First-principles data

Task: estimate the SevenNet-l3i5 (machine-learned potential) result for rhombohedral Y$_{6}$AlGaC$_{2}$ (yttrium aluminum gallium carbide) (R-3m, No. 166) (2:2 superlattice).
Answer: energy of formation -0.49 eV per atom

Q: What does LDA give for Pb2Sn2SeSTe2 (P4/mmm) (1 + 1 superlattice)?
A: The energy of formation is -0.34 eV per atom.